Calculated properties

DFT-r2SCAN run on La3Si2O [#15], (101) slab finished: workfunction = 2.95 eV